Calculated properties

According to r²SCAN+U, a random alloy of Ni0.75Cu0.25O in Fm-3m has an average sphere-integrated spin moment magnitude per Ni atom of 1.65 Bohr magnetons and an average sphere-integrated spin moment magnitude per Cu atom of 0.60 Bohr magnetons. According to r²SCAN with HSE06 band edges, Al on Sn's site in Cu2ZnSnS4 in I-4 (in the growth that favours it most) has an E_form (EF at midgap) of 0.31 eV. At the HSE level, a complex of substitutional Ti on the Hf site and substitutional Al on the Hf site in hafnium(IV) oxide in #29 shows a total magnetisation (charge state 0) of 1 Bohr magnetons, a total magnetisation (charge state -1) of 0 Bohr magnetons, a total magnetisation (charge state -2) of 1 Bohr magnetons and a total magnetisation (charge state -3) of 2 Bohr magnetons. At the HSE level, the (001) face of AgZn2AlTe4 in #121 (a half-occupied layer of Zn termination above 2 Te, from the bulk band edges) shows an E_vac − E_VBM of 5.48 eV.